Calculated properties

- SrFe2HfO6 (#146), neutral Sr vacancy, pure-element reservoirs, 40-atom supercell: BLYP (remark: doubtful: it includes the strain energy of another functional's geometry) E_f 6.59 eV
- ordered Mg0.25Cd0.5Zn0.25S (#156), (11-20) surface plane, 10.0 Å thick film: GGA-PBE computed bandgap 2.15 eV